| Formula | Symmetry | Functional | Result |
|---|---|---|---|
| tetragonal BaMgPd | P4/nmm, no. 129 | r2SCAN meta-GGA | spectral position of the reflectivity minimum 570 nm; reflectivity at the dip wavelength 50 % |
| Sr2HoNbO6 | P21/c | r2SCAN meta-GGA | mean Sr Bader volume 16.5 Å³; mean Ho Bader volume 12.6 Å³; mean Nb Bader volume 8.8 Å³; mean O Bader volume 14.3 Å³ |